First-principles data

Within r²SCAN, ZrCuGe2 (P4/nmm) is found to have a superconducting temperature at other mu star (0.10) of 1.4 K and a superconducting temperature at other mu star (0.16) of 0.27 K.

Within r²SCAN, YCu8In3 (R3m) is found to have a superconducting temperature at other mu star (0.10) of 0.00 K and a superconducting temperature at other mu star (0.16) of 0.00 K.

Within r²SCAN, ZrCu2P2 (P-3m1) is found to have a superconducting temperature at other mu star (0.10) of 0.00 K and a superconducting temperature at other mu star (0.16) of 0.00 K.

Within r²SCAN, L12 ZrRh3 is found to have a superconducting temperature at other mu star (0.10) of 1.3 K and a superconducting temperature at other mu star (0.16) of 0.24 K.

Within r²SCAN, Ti3Ir2Ga3 (P-62m) is found to have a superconducting temperature at other mu star (0.10) of 0.14 K and a superconducting temperature at other mu star (0.16) of 0.00 K.

Nb5Si3 (I4/mcm) was studied in r²SCAN, where its superconducting temperature at other mu star (0.10) equals 0.18 K and its superconducting temperature at other mu star (0.16) equals 0.00 K.

Within PBEsol + spin-orbit coupling, Ag3Sn (Imm2) is found to have a superconducting temperature at other mu star (0.10) of 0.00 K and a superconducting temperature at other mu star (0.16) of 0.00 K.

Within r²SCAN, WAl5 (P6_322) is found to have a superconducting temperature at other mu star (0.10) of 0.00 K and a superconducting temperature at other mu star (0.16) of 0.00 K.

HgSb2 (P-3m1) was studied in r²SCAN, where its superconducting temperature at other mu star (0.10) equals 3.1 K and its superconducting temperature at other mu star (0.16) equals 1.8 K.

Within r²SCAN, Sc8As4S3 (C2/m) is found to have a superconducting temperature at other mu star (0.10) of 0.16 K and a superconducting temperature at other mu star (0.16) of 0.00 K.

Within r²SCAN, V3AlC2 (P6_3/mmc) is found to have a superconducting temperature at other mu star (0.10) of 0.00 K and a superconducting temperature at other mu star (0.16) of 0.00 K.

Within r²SCAN, Hf3Cu4Ge2 (P-62m) is found to have a superconducting temperature at other mu star (0.10) of 0.20 K and a superconducting temperature at other mu star (0.16) of 0.00 K.

Within r²SCAN, ScAg2Al (Fm-3m) is found to have a superconducting temperature at other mu star (0.10) of 0.11 K and a superconducting temperature at other mu star (0.16) of 0.00 K.

Within r²SCAN, SrMgIn3 (I-4m2) is found to have a superconducting temperature at other mu star (0.10) of 0.00 K and a superconducting temperature at other mu star (0.16) of 0.00 K.

Ti3W (Cmcm) was studied in PBEsol + spin-orbit coupling, where its superconducting temperature at other mu star (0.10) equals 20 K and its superconducting temperature at other mu star (0.16) equals 15 K.

Within PBEsol + spin-orbit coupling, kotulskite (PdTe) (P6_3/mmc) is found to have a superconducting temperature at other mu star (0.10) of 3.9 K and a superconducting temperature at other mu star (0.16) of 2.0 K.

maslovite (BiPtTe) was studied in PBEsol + spin-orbit coupling, where its superconducting temperature at other mu star (0.10) equals 1.9 K and its superconducting temperature at other mu star (0.16) equals 0.80 K.

Within r²SCAN, PtSnSi (R-3m) is found to have a superconducting temperature at other mu star (0.10) of 3.3 K and a superconducting temperature at other mu star (0.16) of 1.7 K.

LiGa (Fd-3m) was studied in r²SCAN, where its superconducting temperature at other mu star (0.10) equals 0.00 K and its superconducting temperature at other mu star (0.16) equals 0.00 K.

Within r²SCAN, ZrTa2N (P4/nmm) is found to have a superconducting temperature at other mu star (0.10) of 3.0 K and a superconducting temperature at other mu star (0.16) of 1.2 K.

Zr5ZnSb3 (P6_3/mcm) was studied in PBEsol + spin-orbit coupling, where its superconducting temperature at other mu star (0.10) equals 0.00 K and its superconducting temperature at other mu star (0.16) equals 0.00 K.

CaAuIn2 (Cmcm) was studied in r²SCAN, where its superconducting temperature at other mu star (0.10) equals 0.00 K and its superconducting temperature at other mu star (0.16) equals 0.00 K.

Within PBEsol + spin-orbit coupling, SrPt4Ge12 (Im-3) is found to have a superconducting temperature at other mu star (0.10) of 6.2 K and a superconducting temperature at other mu star (0.16) of 3.6 K.

antiperovskite Ni3CdN was studied in r²SCAN, where its superconducting temperature at other mu star (0.10) equals 7.0 K and its superconducting temperature at other mu star (0.16) equals 4.0 K.